Zr3TiN4 (R-3m) by PBEsol -> net moment 0.00 μB/atom
Ba3CoO5 (I4/mcm), (101) surface, on: cation by r2SCAN (remark: with the H2O split) -> adsorption energy of H2O on a metal or metalloid ion -2.79 eV
IrCuAl2 (Cmme) by r2SCAN+rVV10 -> volume 13.2 Å³/atom
In3CrO6 (Ia-3) by r2SCAN+U+rVV10 -> energy of formation -2.02 eV/atom
ZrBi (Cmcm), (041) surface by r2SCAN -> work function 4.15 eV
NaCd (Fd-3m), (110) surface by r2SCAN -> work function 3.08 eV
Tl2HgTe2 (Pbam) by r2SCAN+rVV10 -> energy of formation -0.22 eV/atom
Gd8Lu7YO24 (P-1) by HSE06 -> calculated band gap 6.09 eV